ZrSSe, sheet
functional: DFT (PBE)
electron affinity: 5.21 eV

SnPtSe4, sheet
functional: DFT (PBEsol)
electron affinity: 4.55 eV

ScBiSb2Te6, sheet, +0.5% biaxial strain in its plane
functional: hybrid DFT (HSE06)
remark: doubtful
electron affinity: 3.90 eV

ordered W0.5Mo0.5Te2, sheet, biaxially strained in plane by -1.6%
functional: DFT (PBE)
electron affinity: 3.57 eV

PtS2, sheet
functional: DFT (PBEsol)
electron affinity: 4.60 eV

Bi2S3, sheet, +6% uniaxial strain along a shortest lattice vector
functional: PBE+D3
electron affinity: 5.69 eV

InTe, sheet
functional: DFT (PBEsol)
electron affinity: 3.87 eV

Al2BN3, sheet, -1% biaxial strain in its plane
functional: DFT (PBEsol)
electron affinity: 2.03 eV

BiSbS3, sheet, at the lattice parameters of BiSbSe3
functional: DFT (PBEsol)
remark: doubtful
electron affinity: 5.70 eV

W3S4Se2, sheet, biaxially strained in plane by -1.2%
functional: DFT (PBEsol)
remark: doubtful
electron affinity: 3.40 eV

HfSe2, sheet
functional: DFT-LDA
electron affinity: 5.25 eV

ordered W0.5Mo0.5Se2, sheet
functional: DFT (PBE)
electron affinity: 3.77 eV

ordered TiSTe0.75Se0.25, sheet
functional: HSEsol
remark: doubtful
electron affinity: 4.62 eV

WSSe, sheet, biaxially strained in plane by +1.6%
functional: DFT (PBE)
remark: doubtful
electron affinity: 3.62 eV

MnPbCl2I2, sheet
functional: revPBE
electron affinity: 3.74 eV

MoW2S3Se3, sheet
functional: HSE06@PBE
remark: doubtful
electron affinity: 3.14 eV